Calculated properties

compound  space group  system  method  remark  heat of formation [eV/atom]  experiment
HfSn2SiO8  C2  -  MACE-MPA-0 (machine-learned potential)  -  -2.32  -
SnVS4  C2/m, #12  free-standing 2D crystal, 1 layer  rVV10  -  -0.56  -
Ge2Sb2Se5  P-3m1, #164  free-standing 2D crystal, 1 layer  DFT-r2SCAN  doubtful: it includes the strain energy of another functional's geometry  -0.21  -
ordered SnS1.5Se0.5  Ima2, #46  -  DFT-r2SCAN  doubtful: it includes the strain energy of another functional's geometry  -0.48  -
ScYN2  P4/nmm, #129  -  DFT-r2SCAN  -  -2.06  -
Sn2Si6Ge3C5  Imm2, #44  -  MACE-MPA-0 (machine-learned potential)  -  0.38  -
Sn3SiGe2C6  Cm  -  MACE-MPA-0+D3(BJ) (machine-learned potential)  -  0.49  -
rock-salt CsCl  -  -  PET-OMat-S (machine-learned potential)  -  -2.12  CsCl (Pm-3m): formation enthalpy = -438 kJ/mol (298 K)
TlInTe5  I-4  -  MACE-MPA-0 (machine-learned potential)  -  -0.15  -
ordered BiBr0.5I2.5  Cm, #8  free-standing 2D crystal, 1 layer  r²SCAN+D4  doubtful: it includes the strain energy of another functional's geometry  -0.77  -
SiO2  Pna21  -  DFT-PBE  doubtful: it includes the strain energy of another functional's geometry  -2.81  SiO2 (α-quartz, P3121): formation enthalpy = -911 kJ/mol (298 K)
TiS2  P-3m1, #164  free-standing 2D crystal, 1 layer  PBE+D3(BJ)  -  -1.32  -
Sn3S4Te2  P3m1  -  PBE+D3  -  -0.26  -
Y4P3N  Pm-3m, #221  -  DFT-PBE  -  -1.46  -
ordered Hg0.5Zn0.5S  P6_3mc, #186  -  PET-OMat-S (machine-learned potential)  -  -0.43  -
Sc6YN7  C2/m, #12  -  DFT-PBEsol  -  -2.03  -
Na4SiGeSO5  Cm, #8  -  DFT-PBE  -  -1.80  -
ZrSeTe  P3m1, #156  -  PBE+D3(BJ)  -  -1.11  -
TaHfTe4  P2/m, #10  free-standing 2D crystal, 1 layer  PBE+D3(BJ)  -  -0.40  -
TaN  P-6m2, #187  -  PET-OMAD-S (machine-learned potential)  -  -1.36  TaN (phase not stated): formation enthalpy = -252.3 kJ/mol (298 K)
ScLuSi2O7  C2, #5  -  DFT-PBE  -  -3.23  -
zircon (ZrSiO4)  -  -  DFT-PBE  doubtful: it includes the strain energy of another functional's geometry  -3.12  formation enthalpy = -2033.4 kJ/mol, or -3.5125 eV/atom (zircon, 298 K)
BN  Fmm2  sheet, 1 layer  PET-OMat-S (machine-learned potential)  doubtful: it includes the strain energy of another functional's geometry  -1.33  -
SnSi2  I-4m2, #119  -  DFT (LDA)  doubtful: it includes the strain energy of another functional's geometry  0.14  -